PBE0 predicts that Li2HgSiSSe3 in P1 (P1 order with 50% unlike pairs) (remark: doubtful: it includes the strain energy of another functional's geometry) has an energy per atom referenced to the Cm-ordered phase with 67% unlike pairs of 4.894 meV per atom. r²SCAN gives triclinic Ag2SSe3SiZn in #1 an energy per atom referenced to the Cm-ordered phase with 67% unlike pairs of -34.97 meV per atom. PBEsol predicts that triclinic HgMgSe3TeZn2 in #1 has an energy per atom referenced to the Cm-ordered phase with 67% unlike pairs of -6.403 meV per atom. HSE06 predicts that triclinic Ag2HgSeSiTe3 in #1 (remark: doubtful: it includes the strain energy of another functional's geometry) has an energy per atom referenced to the Cm-ordered phase with 67% unlike pairs of 61.91 meV per atom. r2SCAN+D4 predicts that triclinic Cu2MgSSe3Si in #1 (P1 order with 67% unlike pairs) has an energy per atom referenced to the Cm-ordered phase with 67% unlike pairs of 10.21 meV per atom. WC predicts that CuAg2NbS3Te in Cm (Cm order with 50% unlike pairs) (remark: doubtful: it includes the strain energy of another functional's geometry) has an energy per atom referenced to the Cm-ordered phase with 67% unlike pairs of 11.65 meV per atom. MS0 predicts that CuHg2GaSe3S in Cc (remark: doubtful: it includes the strain energy of another functional's geometry) has an energy per atom referenced to the Cm-ordered phase with 67% unlike pairs of -1.104 meV per atom. vdW-DF-C09 predicts that monoclinic HgLi2S3SeSi in #9 (remark: doubtful: it includes the strain energy of another functional's geometry) has an energy per atom referenced to the Cm-ordered phase with 67% unlike pairs of 9.466 meV per atom.